DFT results

| formula | system | functional | remark | quadrupole coupling C_Q of ⁶⁷Zn [MHz] |
|---|---|---|---|---|
| a-InGaZnO<sub>4</sub> (low density, 5.53 g/cc) | Zn atom (bonded to 4 O at 1.92 to 2.22 Å), defect-free, quenched sample 2 | HSE06 on r2SCAN geometries | such values missed their lab check; a learned potential made the glass | -27.5 |